- AlIn₃Sb₂Bi₂ in #42: MACE-MPA-0 (machine-learned potential) (remark: doubtful: it includes the strain energy of another functional's geometry) excess enthalpy over a mechanical mixture of P4mm In₂SbBi and P4mm Al₂SbBi 25.10 meV/atom